We ran DFT (r2SCAN) on ZrFe₆Ga₆ (#71) and found that its electronic DOS at the Fermi energy is 0.37 per eV per atom.

When BaSn₃ (#166) is calculated with DFT (r2SCAN), the electronic DOS at the Fermi energy is 0.50 per eV per atom.

When NbMoNi6 (Pmm2) is calculated with DFT (r2SCAN), the electronic DOS at the Fermi energy is 0.67 per eV per atom.

When Zr₃FeIr₂ZnAl₂ (#38) is calculated with DFT (r2SCAN), the electronic DOS at the Fermi energy is 0.65 per eV per atom.

We ran r2SCAN+rVV10 on NiCoMnS₃ (#11) and found that its electronic DOS at the Fermi energy is 0.28 per eV per atom.

When Li₂Sc₂IrPdSn₂ (#115) is calculated with DFT (r2SCAN), the electronic DOS at the Fermi energy is 0.42 per eV per atom.

When Y₃NiB₇ (#63) is calculated with DFT (r2SCAN), the electronic DOS at the Fermi energy is 0.34 per eV per atom.

We ran r2SCAN+rVV10 on BaAg₂SbSe₄ (#23) and found that its electronic DOS at the Fermi energy is 0.20 per eV per atom.

When Bi₄As₃Se (#6) is calculated with r2SCAN+rVV10, the electronic DOS at the Fermi energy is 0.36 per eV per atom.

When SrIn3 (Cmcm) is calculated with DFT (r2SCAN), the electronic DOS at the Fermi energy is 0.44 per eV per atom.

We ran DFT (r2SCAN) on CrRhIr3 (Cm) and found that its electronic DOS at the Fermi energy is 0.83 per eV per atom.

We ran DFT (r2SCAN) on TmPt₂Sn (#194) and found that its electronic DOS at the Fermi energy is 0.41 per eV per atom.

We ran DFT (r2SCAN) on MnCo2Zn (P4/mmm) and found that its electronic DOS at the Fermi energy is 1.05 per eV per atom.

We ran DFT (r2SCAN) on ErPdP (#62) and found that its electronic DOS at the Fermi energy is 0.022 per eV per atom.

When Ca2Pt3ZnAl4 (P-4m2) is calculated with DFT (r2SCAN), the electronic DOS at the Fermi energy is 0.48 per eV per atom.

We ran DFT (r2SCAN) on Cu₂Au₅ (#15) and found that its electronic DOS at the Fermi energy is 0.29 per eV per atom.